Computed values

Formula; Space group; System; Functional; Remark; Result
YNi4ZnSn2; R-3m; (11-20) surface plane, film 10.5 angstroms in thickness; HSE06 hybrid DFT; -; density of states within about 0.2 eV of the Fermi energy 0.404 states/eV per atom
CsHgBrI2; P21/m; (110) surface, 10.2 Å film; DFT-LDA; -; E_vac − E_CBM 4.09 eV
Bi2AsS; R-3m; (11-20) surface plane, film 6.0 angstroms in thickness; GGA-PBEsol; doubtful; density of states within about 0.2 eV of the Fermi energy 0.484 states/eV per atom
TiVMo2N4; P3m1; (11-20) surface plane, film 7.0 angstroms in thickness; HSEsol+SOC; -; density of states within about 0.2 eV of the Fermi energy 0.259 states/eV per atom
Co3SiGe2; P-3m1; -; MS2; doubtful: it includes the strain energy of another functional's geometry; formation energy from the elements -0.22 eV atom⁻¹
Sr2TeBr2; R-3m; isolated sheet, 3 monolayers; HSEsol+SOC; -; ionisation energy 6.16 eV
V3SiC; Pnma; (001) surface plane, film 5.6 angstroms in thickness; GGA-PBEsol; -; vacuum work function 4.24 eV
SnSi5C6; P-4m2; -; PBE0; -; "calculated maximum gap around the Fermi energy 2.646 eV; calculated electronic gap between occupied and empty levels 2.646 eV"
AuN2Se; P-1; -; rev-vdW-DF2; -; volume per atom 23.8 Å³/atom
LaAlTaNbO8; P2; -; HSE06 hybrid DFT; doubtful: two programs disagree under PBEsol; m_e* 5.44 m₀
TaIr5; Cmmm; -; vdW-DF-cx; -; density of states within about 0.2 eV of the Fermi energy 0.607 states/eV per atom
CuNiIrS4; Imma; neutral Ni_Ir, 28-atom supercell; GGA-PBEsol; -; "mean outward displacement of first-shell atoms from the defect site -0.066 Å; greatest distance moved by any host atom 0.085 Å"
Sc3CuCd3Si2; P-62m; -; r2SCAN meta-GGA; -; formation energy from the elements -0.47 eV atom⁻¹
layered LiRhO2; -; neutral V_Rh, 28-atom supercell; HSE06 hybrid DFT; -; "calculated maximum gap around the Fermi energy 1.879 eV; calculated electronic gap between occupied and empty levels 0.952 eV; net μ_spin per cell 3 μB; largest single-site spin moment (m_max) 0.266 μB"
PuIn3; Pm-3m; neutral V_Pu, 32-atom supercell; GGA-PBEsol; -; "density of states within about 0.4 eV of the Fermi energy 1.486 states/eV per atom; spin polarization near the Fermi level 0.91 %; net μ_spin per cell 4.773 μB; largest single-site spin moment (m_max) 5.254 μB"
Y5InTe4; I4/m; -; PET-OMAD-S (machine-learned potential); -; "second-order elastic constant C44 15.42 GPa; ν_VRH 0.290; v_L (polycrystal) 3.897 km/s; polycrystalline shear wave velocity 2.119 km/s; Θ_D (elastic) 231.3 K"
delta-AuSn; P6_3/mmc; Cu_Au, 1 out of 16; HSE06 hybrid DFT; -; density of states within about 0.4 eV of the Fermi energy 0.288 states/eV per atom
Cs3TlK4S4; Pm; -; r2SCAN meta-GGA; doubtful; directional harmonic mean hole mass ⟨1/m_h*⟩⁻¹ 1.947 m₀
Ba2PtZn2; C2/m; Au substituting for Pt, 1 in 6; HSE03; -; density of states within about 0.4 eV of the Fermi energy 0.602 states/eV per atom
antiperovskite La3AlN; -; Ga_Al, 1 out of 8; MS-PBEl; doubtful: it includes the strain energy of another functional's geometry; substitution energy E_sub -0.31 eV
CuZn2WO6; P1; neutral V_Zn (5-fold site), 30-atom supercell; GGA-PBEsol; -; "net μ_spin per cell 1 μB; largest single-site spin moment (m_max) 0.536 μB"
TeOSe; P2_1/m; neutral V_Te, 24-atom supercell; r2SCAN+D3(BJ); -; "mean outward displacement of first-shell atoms from the defect site 0.891 Å; greatest distance moved by any host atom 0.892 Å"
RuCo2Ni2Al5; Amm2; (010) surface plane, film 8.0 angstroms in thickness; r2SCAN meta-GGA; -; net magnetization 0.16 μB per atom
Cd4ZnS4Te; Imm2; (100) surface, 8.3 Å film; TM; -; ionisation energy 5.16 eV